DFT results

r²SCAN gives a Ga atom (bonded to 4 O; 2.90 Å from the defect) at interstitial H (charge -1; as a hydroxyl; nearest metals Ga at 2.5 Å, In at 2.7 Å, Ga at 2.7 Å, Ga at 2.9 Å and Ga at 2.9 Å) in amorphous In-Ga oxide (In:Ga = 1:5) (remark: not checked against measurements; a learned potential made the glass; metals trap two of the electrons, and in HSE06 such forms are almost never as stable as charge +1; without the cell's charged background, about 0.2 eV higher per unit of positive charge; with the core hole its sign may differ) an initial-state Ga 1s binding-energy shift (relative to its element's mean in the defect-free film) of 0.12 eV and an initial-state Ga 1s binding-energy shift (relative to the same atom without the defect) of 0.08 eV. PBEsol on r²SCAN geometries predicts that an added Hf atom in a-Ru46W28N26 (relaxed from the largest voids, mean over sites) (remark: not checked against measurements; a learned potential made the glass) has a solution energy (against bulk Hf) of -2.07 eV.